Calculated properties

According to r²SCAN-L, AlGaSnBi$_{2}$ (I$\bar{4}$m2) (remark: doubtful: it includes the strain energy of another functional's geometry) has an energy difference ΔE with respect to the P4/nmm ordered configuration of -1.155 meV atom⁻¹.